Calculated properties

Cl-adsorbed Si(111) (θ = 1.3 Cl/nm², clean starting surface: 2×2 with adatoms and rest atoms), removal of one surface atom as SiCl2(g), 1.53 nm² cell
functional: RPBE//r²SCAN+rVV10
remark: not checked against measurements; an upper bound
energy cost of removal at the easiest site found, with any ligands abstracted from the surface: 3.42 eV